DFT results

YGa2AlAs4 (space group I-42m) by r2SCAN+SOC => conduction-band effective mass 0.13 mₑ
Zn3S2Te (space group I-4m2), +2.4% biaxial strain in the (001) plane by GLLB-SC => calculated energy band gap 2.10 eV
CsKAuP (space group P21/m) by r2SCAN+D3(BJ)-ATM (remark: doubtful) => hole effective mass (harmonic mean over directions) 2.802 mₑ
ZrMnCoGe (space group F-43m) by GGA-PBEsol => wavenumber of the lowest-lying optical phonon at the Brillouin zone centre (negative if imaginary) 198.2 cm^-1
LiO (space group C2/m), ε_[010] = -2.4%, uniaxial by GGA-PBEsol => wavenumber of the lowest-lying optical phonon at the Brillouin zone centre (negative if imaginary) 217.3 cm^-1, κl,avg (300 K) 12.44 W/mK, average lattice thermal conductivity of the isotopically pure crystal at 300 K 12.54 W/mK
FeB-type TiSi (space group Pnma), +1.6% biaxial strain in the (100) plane by r²SCAN => electronic DOS in a window of about ±0.2 eV centered on the Fermi energy 0.286 states/eV per atom, strain energy Es 7.069 meV atom⁻¹, ⟨σ∥⟩ (tension positive) 4.665 GPa
PdNi2AgCu2 (space group Cmmm) by HSE (remark: doubtful) => ΔEf 0.20 eV/atom
Ni2Ge (space group P63/mmc) by optPBE-vdW => electronic DOS in a window of about ±0.2 eV centered on the Fermi energy 0.645 states/eV per atom
ordered Ba0.5Ca0.5CuGa (space group P-3m1) by PET-OMAD-S (machine-learned potential) => elastic stiffness c44 10.92 GPa, polycrystalline Poisson's ratio ν (Hill average) 0.337, longitudinal wave speed cL in a polycrystal 3.530 km s⁻¹, transverse acoustic velocity vT in polycrystalline form 1.752 km s⁻¹, θD from the mean sound velocity 208.0 K
Co2AlSi (space group Fm-3m), +1.6% (110) biaxial strain by TPSS => calculated energy band gap 0.00 eV
Fe3Al2Si (space group P-3m1) by WC => ΔEf -0.46 eV/atom
fluorite-type SrCl2 (space group Fm-3m), -1.6% uniaxial strain along [110] by rVV10 (remark: without LO-TO splitting) => highest-frequency Γ mode without LO–TO splitting 188 cm^-1
RuAgGaAl (space group F-43m) by HSE => ΔEf -0.21 eV/atom
VO (space group P4/nmm) by LDA => electronic DOS in a window of about ±0.2 eV centered on the Fermi energy 0.668 states/eV per atom, Fermi velocity averaged over the Fermi surface 3.863 10⁵ m/s
ZnSnP2 (space group P-4m2), -1% (001) biaxial strain by MS2 => strain energy Es 1.883 meV atom⁻¹, ⟨σ∥⟩ (tension positive) -1.118 GPa
TaSbO5 (space group P4/n) by r2SCAN+D3(BJ) => calculated energy band gap 2.88 eV